We ran r2SCAN+rVV10//rev-vdW-DF2 on the sublimation 1/2 Zr2(C7H17N2O)2(OEt)6(s) → ZrC13H32N2O4(g) (C7H17N2O has SMILES CN(C)CC([O-])CN(C)C) (disordered molecular solid treated as ordered, P1̄ symmetry, primitive cell of 2 formula units, packing assumed from the corresponding titanium compound) (remark: the same calculation in rev-vdW-DF2 missed its lab check on differences between like compounds) and found that its static energy of sublimation ΔE_sub, phonons and molecular vibrations excluded is 184.7 kJ/mol and its Δ_subH at 298 K (approximated by static Δ_subE − 2RT) is 179.8 kJ/mol.
We ran r2SCAN+rVV10//rev-vdW-DF2 on NO adsorbed on Ru(0001) precovered with 1.9 (MeCp) per nm² (1.59 nm² cell) (remark: the same calculation in rev-vdW-DF2 missed its lab check on clean surfaces) and found that its binding energy to the surface (negative if bound) is -3.05 eV.
We ran HSE06 on r2SCAN geometries on GaAlAs2 (P-4m2) with Be on 12.5% of the Al sites (1.4×10²¹ cm⁻³) (ordered alloy, periodic array of neutral dopants, at the undoped r2SCAN lattice, no spin-orbit coupling) (remark: not checked against measurements) and found that its hole–dopant scattering potential (rms matrix element × cell volume) for states 0.78 Å⁻¹ apart and 0.23 eV from the band edge is 31 eV Å³.
When the Hf–Zr complex (Hf_Al–Zr_Al) in wurtzite AlN (space group P6₃mc) (charge -1, spin 1/2, about Cs symmetry, nucleus: Al with 4 N at 1.83 to 1.90 Å, 3.22 Å from the atom with the most spin, mean of 2 alike) is calculated with r2SCAN on HSE06 geometries (remark: the isotropic part lacks core polarization), the ²⁷Al isotropic hyperfine coupling constant is 25.1 MHz and the b(²⁷Al) = (A∥ − A_iso)/2 is 1.44 MHz.
When MoCp2 adsorbed on Si-terminated Mo5Si3(110) is calculated with r2SCAN+rVV10//rev-vdW-DF2 (remark: the same calculation in rev-vdW-DF2 missed its lab check), the formation energy referenced to solid Mo and gas-phase CH₄ and H₂ is 11.21 eV.
We ran r2SCAN+rVV10 on a surface N atom (bonded to 3 Si, and to Ta of the adsorbate; level with the adsorbate-free surface's top heavy atom) beside intact adsorbed Ta(NtBu)(NEt2)3 on bare β-Si3N4(0001) (coverage 0.67 per nm²) (remark: the surface is metastable, as it has a lower form) and found that its shortest N-Si bond distance is 1.73 Å, its largest bonded N–Si distance is 1.82 Å and its N–Ta bond length to the adsorbate is 2.46 Å.
We ran harmonic transition-state theory on r2SCAN+rVV10//rev-vdW-DF2 on SiH₃Cl* → SiH₃* + Cl* on Ni-precovered, Si-terminated NiSi₂(111) (15.6 Ni/nm²) (supercell area of 1.15 nm²) (remark: the same calculation in rev-vdW-DF2 missed its lab check on clean surfaces' barriers) and found that its log10(k1/s⁻¹), forward step, T = 200 °C is 9.5, its log10(k1/s⁻¹), forward step, T = 300 °C is 10.1, its log10(k1/s⁻¹), forward step, T = 400 °C is 10.5, its base-10 logarithm of the per-site reverse rate constant in s⁻¹ at 300 °C and unit coverages is 8.0 and its log10 of the reaction probability per incident gas molecule at 300 °C is 0.0.
We ran HSE06 on r2SCAN geometries on an In atom (bonded to 6 O; to 7 O without the defect; 2.61 Å from the defect) at an O vacancy (charge 0; the missing O was bonded to 3 In and 1 Zn; nearest metals In at 1.9 Å, In at 2.2 Å, Zn at 2.5 Å, In at 2.6 Å and Ga at 3.2 Å) in amorphous 4:1:1 indium-gallium-zinc oxide (remark: such values missed their lab check, which had only other elements; a learned potential made the glass; the sign means little, as η is near 1) and found that its quadrupole coupling constant C_Q of ¹¹⁵In is -227 MHz.
When gaseous Me2C=CH2 (name: isobutene) is calculated with binary-encounter-Bethe (BEB) theory on G0W0 levels//ωB97X-D3(BJ) (remark: this method missed its lab check), the maximum total ionisation cross section by electron impact is 11.2 Å².
We ran HISS on the P–F complex (P_N–Fᵢ) in wurtzite GaN (space group P6₃mc) (total magnetic moment 0 μB for q = +3 and 1 μB for q = +2, metastable configuration at q = +3) (remark: it has rearranged away from the named sites; one charge is never the lowest (negative U); this method missed its lab check) and found that its transition level ε(2+/3+) measured from the VBM is 0.41 eV and its transition level ε(2+/3+) measured down from the CBM is 3.65 eV.
We ran r2SCAN on an O atom (bonded to 2 In and 1 Ga; 1.59 Å from the defect) at interstitial H (charge -1; as a hydroxyl; nearest metals Ga at 2.4 Å, Zn at 2.5 Å, In at 2.6 Å, In at 2.8 Å and In at 2.9 Å) in amorphous 3:1:1 indium-gallium-zinc oxide (remark: not checked against measurements; a learned potential made the glass; it may ionize in a larger cell; metals trap two of the electrons, and in HSE06 such forms are almost never as stable as charge +1; includes a lasting rearrangement of the glass; without the cell's charged background, about 0.2 eV higher per unit of positive charge; with the core hole its sign may differ) and found that its initial-state O 1s core-level binding energy shift relative to the O average in the defect-free film is 0.44 eV and its initial-state O 1s core-level binding energy shift relative to the same atom in the defect-free structure is 0.36 eV.
When a free-standing 1.3 nm thick (110) film of Al3Sc (space group Pm-3m) (9 atomic layers, both faces Al-terminated, with 4.2 O atoms/nm² adsorbed in an ordered layer on the top face) is calculated with PBEsol on rescaled r2SCAN geometries, the Fermi-level DOS normalized per conductor atom is 0.466 states/(eV atom).
When Cl on C's site at the Si core of the basal 90° Shockley partial in SiC (space group P63mc) (4H polytype, Burgers vector 1/3⟨1-100⟩, line along ⟨11-20⟩, glide plane (0001), core structure: glide set, with the double-period reconstruction, one defect per 12.3 Å of line) is calculated with r2SCAN (remark: not checked against measurements), the ε(+1/0) − E_VBM in the bulk is 2.05 eV and the ε(0/-1) − E_VBM in the bulk is 2.45 eV.
When the Al–Te complex (Al_Si–Te_Si) in diamond cubic Si (charge 0, spin 1/2, about C3v symmetry, nucleus: Si with 4 Si at 2.35 to 2.36 Å, 5.76 Å from the atom with the most spin, mean of 6 alike) is calculated with PBEsol on HSE06 geometries (remark: the cell is far too small for this state), the local spin population from Voronoi analysis is 0.006 electrons.
We ran RPBE//rev-vdW-DF2 on CH₃OH(ads) → CH₃O(ads) + H(ads) on Mo(110) at a C₆H₆ precoverage of 1.7 nm⁻² (supercell area of 1.75 nm²) (remark: any barrier to entering the layer is left out) and found that its Ea,app (from the gas-phase reactant) is 0.44 eV.
We ran binary-encounter-Bethe (BEB) theory on G0W0 levels//ωB97X-D3(BJ) on gaseous GaMePh (name: methyl(phenyl)gallium) (remark: not checked against measurements) and found that its total electron-impact ionization cross section at 8 eV is 0.132 Å², its total electron-impact ionization cross section at 10 eV is 0.762 Å², its total electron-impact ionization cross section at 12 eV is 1.98 Å², its total electron-impact ionization cross section at 15 eV is 4.40 Å², its total electron-impact ionization cross section at 20 eV is 9.00 Å² and its total electron-impact ionization cross section at 30 eV is 15.3 Å².